First-principles data

We ran PBEsol on SnPb4S2Te3 in Cm and found that its lowest optical phonon frequency at Γ (imaginary shown as negative) is 24.54 cm-1.

When Ga3InP3Sb in R3m, No. 160 ((0001) biaxial strain, ε = +1%) is calculated with SevenNet-0 (machine-learned potential), the lowest optical phonon frequency at Γ (imaginary shown as negative) is 37.28 cm-1.

When HfTi5W2Zn4 intermetallic in I4/mmm, No. 139 is calculated with PBEsol, the lowest optical phonon frequency at Γ (imaginary shown as negative) is 74.01 cm-1.

We ran PET-OMAD-S (machine-learned potential) on ZnAuAgMgCa in C222_1, No. 20 and found that its lowest optical phonon frequency at Γ (imaginary shown as negative) is 34.20 cm-1.

When Ag2RhCu intermetallic in P4mm, No. 99 is calculated with PET-OMat-S (machine-learned potential), the lowest optical phonon frequency at Γ (imaginary shown as negative) is 85.49 cm-1.

When Nb6NiAu intermetallic in Pm-3, No. 200 is calculated with PBEsol, the lowest optical phonon frequency at Γ (imaginary shown as negative) is 99.24 cm-1.

We ran PET-MAD-S 1.6 (machine-learned potential) on the gold vanadium telluride Au3VTe4 in P-43m, No. 215 (in the unit cell of Ag3VTe4) and found that its lowest optical phonon frequency at Γ (imaginary shown as negative) is 38.84 cm-1.

We ran LDA on hexagonal close-packed Al ([1-100]–[0001] shear strain: +2.4%) and found that its lowest optical phonon frequency at Γ (imaginary shown as negative) is 151.7 cm-1.